Calculated properties

[DFT-HSE06] cubic Ir1 Rh1 Y2 [Fm-3m], Pt(Ir), 1 out of 8: substitution energy = -0.75 eV